Compound; System; Method; Remark; Infrared intensity (per cell, field normal to the surface) [km/mol]
SiO2(101) (α-cristobalite, 4.9 single silanols/nm²); band of the bend of OH bonded to Al and Si (one mode per cell) at the reacting site after the step O-SiMe3* + AlMe2(OiPr) → O-AlMe(OiPr)* + SiMe4 (earlier: SiMe3(NMe2) binds at O-H and loses NMe2 as HNMe2), computational cell 1.6 nm² in area; PBEsol; "not checked against measurements; the product may have lower forms"; 91